Computed values

* gas-phase reaction RhCp(chd) + H2 → RhH(chd) + CpH, chd: 1,3-cyclohexadiene: PBE0-D3(BJ) size of the imaginary frequency along the reaction coordinate at the transition state 1030 1/cm, TS H-H distance (bond cleaved) 1.256 Å, R$_{TS}$(Rh-C) for bond breaking 2.620 Å, R$_{TS}$(C-H) for bond formation 1.466 Å, R$_{TS}$(Rh-H) for bond formation 1.606 Å
* gas-phase dissociative ionization e⁻ + SnMe3(NHtBu) → SnMe2(NHtBu) + CH3⁺ + 2 e⁻: ωB97M-V//ωB97X-D3(BJ) (remark: not checked against measurements) thermochemical onset at 0 K 12.62 eV
* amorphous phase of In-Ga-Zn-O with 3:1:2 cation stoichiometry, O atom (neighbours In at 2.08 Å (which has 6 O), In at 2.14 Å (5 O), In at 2.15 Å (5 O), In at 2.63 Å (5 O); 2.65 Å from the defect) at an O vacancy (charge 0; the missing O was bonded to 3 In; nearest metals In at 1.8 Å, In at 1.8 Å, In at 2.1 Å, Ga at 3.6 Å and Zn at 3.7 Å): HSE06 ΔSCF on r2SCAN geometries (remark: not checked against measurements; a learned potential made the glass) O 1s BE shift vs. mean O BE of the defect-free film -0.01 eV
* amorphous InGaZnO4 (cooled at 270 K/ps), In atom (with a share of the trapped electrons; neighbours O at 2.16, 2.20, 2.25 and 2.30 Å; nearest metal Zn at 2.64 Å; 5.22 Å from the defect) at interstitial H (charge -1; as a hydroxyl; nearest metals Ga at 2.5 Å, Ga at 2.6 Å, Zn at 2.6 Å, Ga at 2.8 Å and Zn at 2.9 Å): HSE06 on r2SCAN geometries (remark: such values missed their lab check, which had only other elements; a learned potential made the glass; it may ionize in a larger cell; metals trap two of the electrons, and in HSE06 such forms are almost never as stable as charge +1) ¹¹⁵In NMR quadrupolar coupling parameter C_Q 183 MHz, EFG asymmetry parameter η 0.56
* Al(N(CH$_3$)$_2$)2(acac) on Al/Rh-terminated RhAl(110), acac: acetylacetonate: r2SCAN+rVV10//rev-vdW-DF2 (remark: the same calculation in rev-vdW-DF2 missed its lab check on binding energies) harmonic Gibbs free energy of adsorption at 10 Pa and 200 °C -0.90 eV, harmonic Gibbs free energy of adsorption at 10 Pa and 300 °C -0.53 eV, harmonic Gibbs free energy of adsorption at 10 Pa and 400 °C -0.15 eV
* clean Mo(110) surface, reaction C4H7O* + H2O → butanal + OH* at a full inhibitor layer of butanal (bound by butanal → C4H7O* + ½ H2; 5.9 per nm²), 1.54 nm² cell, gas at 10 Pa: transition-state theory on optB88-vdW//r2SCAN+rVV10 (remark: r2SCAN+rVV10 missed its lab check on layers' densities and losses; the reference surface relaxed to a lower form) Arrhenius desorption energy E$_{des}$ of the gaseous product, T = 250 °C 0.67 eV, base-10 logarithm of the product desorption rate constant in s⁻¹ at 250 °C 12.3
* m-HfO$_2$, $\mathrm{C_{O}}$–$\mathrm{C_{O}}$ center, charge +1, spin 1/2, on the O site with 3 Hf at a mean 2.08 Å and the O site with 3 Hf at a mean 2.08 Å, about C1 symmetry, nucleus: Hf with 6 O at 2.04 to 2.25 Å and 1 C at 2.33 Å, 3.25 Å from the atom with the most spin: DD-PBE0 on HSE06 geometries atomic spin population (Voronoi partitioning) 0.052 electrons
* free pair of neutral nickel and platinum atoms, lowest electronic state found, spin-unrestricted: scalar-relativistic LDA (remark: unlike r2SCAN's) N$_α$ − N$_β$ at R = 1.1 Å 0.00, N$_α$ − N$_β$ at R = 1.2 Å 0.00, N$_α$ − N$_β$ at R = 1.3 Å 0.00
* W on Ga's site with added H near the interface of amorphous Al2O3 on amorphous InGa3Zn2O8, 0.6 Å into the amorphous InGa3Zn2O8 from interface 1: r2SCAN meta-GGA (remark: one site in one model; a metastable level in HSE06; the glass itself may hold the carrier; the passivant doesn't stay bonded at the defect; the same calculation in HSE06 missed its lab check) E$_t$ − E$_v$ (+3/+2), a-InGa$_3$Zn$_2$O$_8$ 1.53 eV
* bare W(110), reaction MoOCl4 → MoOCl3* + Cl* at a full inhibitor layer of trimethoxy(propyl)silane (bound by Si(nPr)(OMe)3 → SiC5H13O2* + CH2O* + ½ H2; 2.0 per nm²), 1.48 nm² cell: optB88-vdW//r2SCAN+rVV10 (remark: not checked against measurements; a product has no bond to the surface, and might desorb; the inhibitors move aside, over an unknown barrier) reaction energy with the products still adsorbed, referenced to the separated reactants -2.69 eV
* beta-Si$_3$N$_4$ (P6$_3$/m), $\mathrm{Si_{N}}$–$\mathrm{V_{N}}$ center, charge +2, C1 symmetry, atom: the defect's Si, with 1 N and 3 Si as neighbours: r2SCAN meta-GGA Einstein frequency along the stiffest axis (all other atoms fixed) 548 1/cm, middle principal Einstein frequency of the atom with the rest of the lattice held fixed 539 1/cm, ν̃_E (softest axis, all other atoms fixed) 364 1/cm
* atomic Si adsorbed on Ni/Si-terminated NiSi(111) precovered with 7.8 O per nm², 1.16 nm² cell: RPBE//rev-vdW-DF2 (remark: the same calculation in rev-vdW-DF2 missed its lab check on clean surfaces; the surface itself rearranges; the layer rearranges into a lower form than its reference; the layer has a lower arrangement that the search missed; the search may have missed a lower arrangement of the layer) E$_{form}$ using SiH$_4$ gas and H$_2$ gas as references -0.66 eV, ΔE$_{ads}$ relative to the clean surface (positive = weaker adsorption) -0.18 eV